{"formula": "VGaC2", "sg": "R3m", "xc": "MACE-MPA-0 (machine-learned potential)", "remark": "without LO-TO splitting", "top optical phonon [cm-1]": 627}